Task: estimate the BEEF-vdW result for Ti4SiC2Sb in P-6m2, hexagonal.
Answer: density of states N(E) averaged over approximately EF ± 0.4 eV 0.550 states/eV per atom

Task: estimate the r2SCAN result for Sn substituting for Sb (next to 2 Nb and 8 Ti) in Ti8Nb2CrSb5 in C2 (1 in 10).
Answer: density of states N(E) averaged over approximately EF ± 0.4 eV 0.827 states/eV per atom

Q: What does HSE06 give for V_{Zn} (q = 0) in Y3PdZn2 intermetallic in P4/mmm, tetragonal (24-atom simulation cell)?
A: The density of states N(E) averaged over approximately EF ± 0.4 eV is 0.592 states/eV per atom.

Task: estimate the r2SCAN result for ScFe8Al3 in P3m1.
Answer: density of states N(E) averaged over approximately EF ± 0.4 eV 0.671 states/eV per atom, spin polarization near EF -30.75 % and maximum local spin moment 2.545 μ_B

Q: What does PBEsol give for V_{Ta} (q = 0) (3-fold site) in tantalum iridium carbide Ta4IrC2 in P21/m, monoclinic (28-atom simulation cell)?
A: The density of states N(E) averaged over approximately EF ± 0.4 eV is 0.491 states/eV per atom.

Q: What does r2SCAN give for Ni_{B} (q = 0) (3-fold site) in cerium nickel boride CeNiB4 in I4/mmm, tetragonal (24-atom simulation cell)?
A: The density of states N(E) averaged over approximately EF ± 0.4 eV is 0.849 states/eV per atom.

Q: What does r2SCAN give for V_{Sr} (q = 0) in SrLa2Ag intermetallic in P4mm, tetragonal (32-atom simulation cell)?
A: The density of states N(E) averaged over approximately EF ± 0.4 eV is 1.144 states/eV per atom.

Q: What does HSE06 give for Ti_{V} (site 1 of 2) in TaV3Mo4 intermetallic in Pmmm, orthorhombic (substituted fraction x = 1/12)?
A: The density of states N(E) averaged over approximately EF ± 0.4 eV is 0.718 states/eV per atom.

Q: What does LDA give for W2RuIr intermetallic in C2/m, monoclinic?
A: The density of states N(E) averaged over approximately EF ± 0.4 eV is 0.866 states/eV per atom.

Q: What does SCAN give for the hafnium carbide Hf3C in P6322, hexagonal?
A: The density of states N(E) averaged over approximately EF ± 0.4 eV is 0.813 states/eV per atom.

Task: estimate the PBEsol result for V_{Se} (q = 0) (3-fold site) in tantalum tin selenide Ta2SnSe4 in Cm, monoclinic (35-atom simulation cell).
Answer: density of states N(E) averaged over approximately EF ± 0.4 eV 0.390 states/eV per atom

Task: estimate the optB88-vdW result for V_{Al} (q = 0) (site 4 of 5) in Pt3NiCuAl7 intermetallic in Amm2, orthorhombic (24-atom simulation cell).
Answer: density of states N(E) averaged over approximately EF ± 0.4 eV 0.427 states/eV per atom